First-principles data

An In atom (bonded to 5 O; to 6 O without the defect; 3.81 Å from the defect) at an O vacancy (charge +2; the missing O was bonded to 1 In and 2 Ga; nearest metals Ga at 2.0 Å, Ga at 2.3 Å, In at 2.5 Å, Ga at 2.9 Å and Ga at 3.1 Å) in amorphous In-Ga oxide (In:Ga = 1:2) was studied in HSE06 on r2SCAN geometries (remark: such values missed their lab check, which had only other elements; a learned potential made the glass; the sign means little, as η is near 1), where its quadrupole coupling C_Q of ¹¹⁵In equals -283 MHz.

Within r2SCAN+rVV10 on rev-vdW-DF2 geometries, an ordered monolayer of the thiol C11H25NS (R-SH → RS* + ½ H2, R = 11-aminoundecyl) on bare Mo(110) (4.77 molecules per nm², 1 per cell) (remark: not checked against measurements) is found to have a reaction energy per molecule (from the uncoated surface and the gas, negative if favourable) of -3.60 eV and a work function of the uncoated surface of 4.76 eV.

Within DFT (r2SCAN), a pair made of gallium-site iron and fluorine at an interstitial site (Fe_Ga–F_i) in wurtzite GaN (P63mc) (ground-state configuration in each charge state) (remark: not checked against measurements) is found to have a relaxation volume (charge -1, Fermi level at the valence band top) of 9.2 Å³, a relaxation volume (charge -1, Fermi level at the conduction band bottom) of 3.5 Å³, a slope of the formation energy with tensile biaxial strain in the (001) plane (charge -1, Fermi level at the valence band top) of -146 meV/%, a slope of the formation energy with tensile strain under uniaxial stress along [100] (charge -1, Fermi level at the valence band top, minimum over orientations) of -51 meV/% and a slope of the formation energy with tensile strain under uniaxial stress along [100] (charge -1, Fermi level at the valence band top, maximum over orientations) of -46 meV/%.

Zr substituting for one Al atom at a depth of 4.2 Å in Al/Ru-terminated RuAl(110) was studied in rev-vdW-DF2 (remark: this method missed its lab check on pure metals), where its substitution energy (Zr taken from solid Zr, Al returned to solid Al) equals -0.10 eV.

An O atom (bonded to 3 In; to 4 In without the defect; 2.00 Å from the defect) at an O vacancy (charge 0; the missing O was bonded to 3 In; nearest metals In at 2.3 Å, In at 2.3 Å, In at 2.4 Å, In at 2.8 Å and In at 3.2 Å) in amorphous indium zinc oxide with an atomic In:Zn ratio of 5:1 was studied in LAK on r2SCAN geometries (remark: such values missed their lab check; a learned potential made the glass), where its quadrupole coupling C_Q of ¹⁷O equals 4.07 MHz.

Within HSE06 ΔSCF on r2SCAN+rVV10 geometries, a C atom (in C12H10Co2O6; bonded to O, C and 2 Co) of reacted dicobalt hexacarbonyl tert-butylacetylene (rearranged) on bare monoclinic-phase HfO2 (-111) substrate (surface concentration Γ = 0.76 nm⁻²) (remark: not checked against measurements; other products may be lower; less sure, as electrons probably drifted into a level that the hole pulls down) is found to have a core-level C 1s binding-energy shift (relative to C bonded to O and Co in gaseous CCTBA, a mean over 6 such atoms) of -1.64 eV.

Within LC-ωPBE-D3(BJ)/SMD//B3LYP-D4, the reaction in water of the NH2O⁻ anion with the silicon nitride model compound SiF3-NHSiH3 to break the Si–N bond (plus 3 explicit H2O, etchant conc. 1 M, proceeding associatively) (remark: this method missed its lab check) is found to have a Gibbs energy of the second transition state relative to the separated reactants (Si-O forms, 25 °C) of -18.7 kJ/mol.

Carbon-site titanium (Ti_C) in zinc-blende SiC (+1 charge state, spin 1/2, Ti relaxed to an interstitial-like position next to its vacated site) was studied in DFT (PBEsol) (remark: from a small supercell, whose images affect the defect strongly; sensitive to a small gap between the defect's levels), where its stretching force constant between Ti and C (the 3 nearest C among the neighbors of Ti and of its starting site) equals 7.4 eV/Å², its stretching force constant between Ti and Si (the 3 nearest Si among the neighbors of Ti and of its starting site) equals 13.8 eV/Å² and its stretching force constant between Ti and Si (the 4th nearest Si among the neighbors of Ti and of its starting site) equals -0.7 eV/Å².

Within rev-vdW-DF2 on r2SCAN+rVV10 geometries, the reaction Si-O + NH3 → Si-NH2 + H-O of one molecule with one Si-O bond in CaMgSi2O6 with an amorphous structure (breaking one 1.7 Å bond, chosen for its low saddle-point energy, between an attacked Si with 5 O ligands and a leaving O linking 2 Si at an angle of 126°) (remark: barely checked against measurements; a learned potential made the glass; other bonds change too; probably about 0.2 eV too low, to judge by coupled cluster on molecules; the search is unsure in glasses with a metal; includes the molecule's move from another atom, where it may react more easily) is found to have an activation barrier (from the molecule's lowest state beside the bond) of 0.47 eV.

An O atom (neighbours Zn at 1.98 Å (which has 4 O), In at 2.08 Å (5 O), In at 2.13 Å (5 O), In at 2.54 Å (4 O); 3.09 Å from the defect) at an O vacancy (charge 0; the missing O was bonded to 3 In; nearest metals In at 1.9 Å, In at 2.0 Å, In at 2.1 Å, Zn at 2.9 Å and Ga at 3.4 Å) in a-InGaZnO4 model prepared by cooling at 3 K/ps was studied in r2SCAN with a full core hole (remark: such values missed their lab check; a learned potential made the glass), where its shift of the onset of the O K-edge absorption (relative to the same atom without the defect) equals -0.67 eV and its shift of the centroid of the O K-edge absorption (relative to the same atom without the defect) equals 0.02 eV.

Within DFT (r2SCAN), diffusion of interstitial gallium in molybdenum silicide (MoSi2) (I4/mmm) (remark: not checked against measurements; may not be converged with the cell's size) is found to have a solution energy at the highest saddle (against bulk Ga) of 5.92 eV.

Within DFT (PBEsol), the band of the antisymmetric deformation of CH3 bonded to N (the lower in wavenumber of 2 such; one mode per cell) at the reacting site after the step SiMe3* → SiMe2* + Me* (earlier: SiMe3(NMe2) dissociates at its bond to NMe2) on pristine Ir(111) (1.0 nm² surface cell) (remark: not checked against measurements; the product may have lower forms) is found to have an infrared intensity (per cell, field normal to the surface) of 0.0 km/mol.

The reaction O-H* + SnI4 → O-SnI3* + HI (first ligand exchange) on hydroxylated bixbyite In2O3(111), with 3.4 bridging OH per nm² (1.78 nm² cell) was studied in r2SCAN+rVV10 (remark: this method missed its lab check on barriers; a lower path may exist; the saddle may be that of another motion), where its activation barrier (from the adsorbed state) equals 1.58 eV, its transition-state energy (relative to the separated reactants) equals -0.16 eV, its reverse barrier (from an intermediate) equals 0.43 eV and its overall barrier (largest rise from any state to a later one, desorption included) equals 1.84 eV.

The reaction C2H5* → H* + C2H4(g) (β-hydride elimination; the group's β H atom goes to a surface As atom that is three or more bonds from its site) at two bonded surface atoms (In-C2H5 and bare As) on otherwise clean InAs(110) surface (1.57 nm² supercell) was studied in transition-state theory on rev-vdW-DF2//r2SCAN+rVV10 (remark: not checked against measurements), where its log10 of the rate constant of crossing the barrier in s⁻¹ (from the start of the path, 400 °C) equals 4.1, its log10 of the rate constant of crossing the barrier in s⁻¹ (from the start of the path, 550 °C) equals 5.7 and its log10 of the rate constant of crossing the barrier in s⁻¹ (from the start of the path, 700 °C) equals 6.8.

the reaction AlCpI2* → AlCpI* + I* on Al/Co-terminated CoAl(110) was studied in harmonic transition-state theory on RPBE//rev-vdW-DF2 (remark: an adsorbate's ring lies on the surface, and has nearly left its metal; close to its periodic image, so may depend on the cell's size), where its log10 of the backward rate constant in s⁻¹ (300 °C, per site at unit coverages) equals 7.8.

Within PBEsol on r2SCAN geometries, Sc migration by the vacancy mechanism in NbSi2 (P6222) (on Nb's site, paired with a vacancy of Nb) (remark: the same calculation in r2SCAN missed its lab check; an upper bound) is found to have an activation energy of diffusion at a fixed vacancy concentration of 4.91 eV.

Within LAK on r2SCAN geometries, an In atom (bonded to 6 O; 3.72 Å from the defect) at an O vacancy holding one H (charge +1; as H on metal; the missing O was bonded to 1 In and 2 Ga; nearest metals Ga at 1.9 Å, Ga at 2.5 Å, In at 2.6 Å, In at 2.9 Å and Ga at 3.6 Å) in amorphous indium gallium oxide with an atomic In:Ga ratio of 2:1 (remark: such values missed their lab check, which had only other elements; a learned potential made the glass) is found to have a quadrupole coupling C_Q of ¹¹⁵In of 162 MHz.

Within r2SCAN+rVV10, polar orthorhombic (Pca21) HfO2 with Al on 12.5% of the cation sites and W on 6.25% of the cation sites (stress-free, one quasi-random Hf26Al4W2O64 cell) is found to have an effective coordination number of O of 3.0 and a mean bond length of O of 2.066 Å.

Within HSE06 on r2SCAN geometries, a Ga atom (bonded to 4 O; 3.28 Å from the defect) at interstitial H (charge -1; as H on metal; nearest metals Ga at 1.6 Å, Ga at 3.3 Å, Ga at 3.4 Å, Ga at 3.5 Å and Ga at 3.5 Å) in amorphous gallium zinc oxide with an atomic Ga:Zn ratio of 2:1 (remark: such values missed their lab check; a learned potential made the glass; usually not the lowest form at this charge) is found to have a quadrupole coupling C_Q of ⁷¹Ga of 20.1 MHz.

the reaction Ru(Me-amd)2(CO)2* → Ru(Me-amd)2(CO)* + CO* on Ru(10-15) precovered with 10.6 B per nm² (1.69 nm² cell, Me-amd: N,N'-dimethylacetamidinate) was studied in harmonic transition-state theory on r2SCAN+rVV10//rev-vdW-DF2 (remark: the same calculation in rev-vdW-DF2 missed its lab check on clean surfaces' barriers; the barrier may be far too high, as the path may not begin at the reactant's lowest pose; the saddle has no imaginary mode on a rigid slab; the surface itself rearranges; the search may have missed a lower arrangement of the layer; may be too fast, as any rise to the separated fragments isn't counted), where its log10 of the reaction probability per collision from the gas (300 °C) equals 0.0.

Within CCSD(T)//ωB97X-D3(BJ), gaseous RhO (name: rhodium monoxide) (remark: spin-contaminated) is found to have an adiabatic electron affinity of 1.56 eV.

Within rev-vdW-DF2, CH3CH2CH2CH3 adsorbed on Rh(100) is found to have a C-C bond length within the adsorbate of 1.52 Å.

Within hybrid DFT (HSE06), a pair made of substitutional gold and vanadium at an interstitial site in diamond cubic Si (total magnetization (μB): 1 for q = +1, 2 for q = 0) (remark: may be a broken-symmetry spin state) is found to have a mass-weighted displacement ΔQ between the charge states (+1/0) of 1.53 amu^½ Å and a largest displacement of an atom between the charge states (+1/0) of 0.08 Å.

Cl randomly substituted for Cu in Cu (Fm-3m) (N_defects/N_sites = 5.8/100) was studied in LDA on PBEsol geometries, where its density of states at the Fermi level equals 0.28 states/(eV atom).